First-principles data

DFT-r2SCAN gives an added B atom in CoSi2 (cobalt silicide) in Fm-3m (kick-out configuration on an Co site) (remark: not checked against measurements; probably only metastable against splitting into two defects) a formation energy relative to the most stable B site in the extreme Co-rich limit, where a native defect has zero formation energy of 0.64 eV, a formation energy relative to the most stable B site in the extreme Si-rich limit, where a native defect has zero formation energy of 1.58 eV and a formation energy above that of the most favorable B site, for chemical potentials at the middle of their allowed range of 1.11 eV.